We ran GGA-PBEsol on a (110) film of MgY2Ag (about 10 Å thick, with Cd for the outermost Ag) and found that its calculated Eg is 0.0 eV.
We ran HSEsol on Pt2Ni (001) [I4/mmm, no. 139] (16.5 Å thick film) and found that its calculated Eg is 0.0 eV.